{"compound": "Si: silicon with 1 B and 1 H added, and 3 Si removed, structure d16d04", "method": "PBEsol", "total energy change from the initial state [eV]": -0.41}